Calculated properties

crystal	system	method	remark	quadrupole coupling C_Q of ⁶⁷Zn [MHz]	field-gradient asymmetry η
amorphous InGaZnO4 (cooled at 3 K/ps)	Zn atom (with a share of the trapped electrons; neighbours O at 2.01, 2.02 and 2.04 Å; nearest metal In at 2.65 Å; 1.52 Å from the defect) at an O vacancy (charge 0; the missing O was bonded to 2 In, 1 Ga and 1 Zn; nearest metals Zn at 1.5 Å, In at 1.9 Å, Ga at 2.1 Å, In at 3.0 Å and Ga at 3.6 Å)	LAK on r2SCAN geometries	such values missed their lab check; a learned potential made the glass; includes a lasting rearrangement of the glass	21.6	0.27